Y3O4At (space group P4/mmm) / PBEsol / volume: 18 Å³/atom